Computed values

r2SCAN+U run on FeB4O7 (P21/m), (10-1) slab, terminated by O over B finished: surface energy = 0.89 J/m2
r2SCAN run on PtSnTe (P213), (100) slab, terminated by SnTe over 2 Pt finished: surface energy = 0.77 J/m2
r2SCAN run on Mg6Si2N (Fm-3m), (110) slab, terminated by a half layer of Mg over Mg2Si2N finished: surface energy = 1.00 J/m2
r2SCAN run on Sr6NbO8 (Fm-3m), (110) slab, terminated by a half layer of Sr over 2 O finished: surface energy = 0.61 J/m2
r2SCAN run on DyNi2B2 (C2/c), (101) slab, terminated by NiB over Dy finished: surface energy = 2.40 J/m2
r2SCAN run on LaPt3Ga4 (P4/mmm), (100) surface, ending in half a plane of Pt2Ga2 over LaPtGa2 finished: surface energy = 1.27 J/m2
r2SCAN run on wurtzite-derived Mg2SbN3 (Cmc21), (110) slab, terminated by MgSbN2 over MgN finished: surface energy = 1.76 J/m2
r2SCAN run on K2PdS8O26 (P-1), (010) slab, terminated by O over O and O finished: surface energy = 0.08 J/m2
r2SCAN+rVV10 run on Y6GaTe5 (C2/m), (010) surface, ending in Te over Te and 2 Y finished: surface energy = 0.85 J/m2
r2SCAN+U run on MgV2O4 (I41/a), (110) slab, terminated by a half layer of Mg over V2O4, pattern: 2 of 2 that end so finished: surface energy = 1.52 J/m2
r2SCAN run on CaInAlS4 (Cmcm), (110) slab, terminated by InAl over S finished: surface energy = 0.52 J/m2
r2SCAN run on Ba2Cu(OH)6 (P21/c), (010) slab, terminated by H over a half layer of O4H2 and BaH finished: surface energy = 0.56 J/m2
r2SCAN run on Tl2Cu(SeO4)2·6H2O (P21/c), (010) surface, ending in O over H finished: surface energy = 0.24 J/m2
r2SCAN run on Ti5NbO12 (C2/m), (110) surface, ending in O over O and 2 Ti finished: surface energy = 1.25 J/m2
r2SCAN run on Cs4Zn3F10 (Cmce), (010) slab, terminated by CsF over Zn finished: surface energy = 0.21 J/m2
r2SCAN run on BaSrTa2O7 (Immm), (100) slab, terminated by BaSrTa2O7 over BaSrTa2O7 finished: surface energy = 0.99 J/m2